First-principles data

[BLYP] TiAl3O6 in R3 (remark: doubtful: it includes the strain energy of another functional's geometry): E_mix (ref. Al2O3 and Ti2O3, both R-3c) = 80.66 meV/atom